Computed values

We ran hybrid DFT (HSE06) on the (110) surface of ScAlN2 (P4/mmm) (15.0 Å film) and found that its E_vac − E_CBM is 2.0 eV.
We ran DFT-PBE on the (11-20) surface of InAlPSb (P3m1) (4.3 Å film) and found that its E_vac − E_CBM is 3.6 eV.
When the (11-20) surface of MgGeN2 (R3m) (8.0 Å film) is calculated with DFT-PBEsol, the E_vac − E_CBM is 4.3 eV.
When the (110) gamma-lithium metaborate surface (6.0 Å film) is calculated with PBEsol+D3, the E_vac − E_CBM is 0.7 eV.
We ran HSEsol on a freestanding sheet of BiSbTe3 and found that its E_vac − E_CBM is 4.5 eV.
We ran PBEsol+D3 on a sheet of Sb2S3 (C2/m) (1 layer) and found that its E_vac − E_CBM is 4.7 eV.
When a (10-10)-cut slab of cadmium telluride (about 12 Å thick, with Se for the outermost Te) is calculated with PBEsol+D3(BJ), the E_vac − E_CBM is 4.5 eV.
When the (110) zinc-blende SiGe surface (9.8 Å film, hydrogen-capped) is calculated with DFT-PBEsol, the E_vac − E_CBM is 3.5 eV.